Calculated properties

* trigonal Hf2SnSSe5 [No. 156], (0001) plane strained biaxially by -2%: r2SCAN+rVV10 average electron effective mass 0.40 m_0